Within HSE06, In2Ba3As2P2 (space group C2, No. 5) (remark: doubtful: it includes the strain energy of another functional's geometry) is found to have an E_mix (ref. Ba3In2P4 and Ba3In2As4, both C2/c) of 3.989 meV/atom. Within LDA, In2Ba3As3P (space group C2, No. 5) (remark: doubtful: it includes the strain energy of another functional's geometry) is found to have an E_mix (ref. Ba3In2P4 and Ba3In2As4, both C2/c) of -6.779 meV/atom.